[PET-OMAD-S (machine-learned potential)] HfV₂SiC₄ in P3m1, at 16 GPa: atomic volume = 11.0 Å3/atom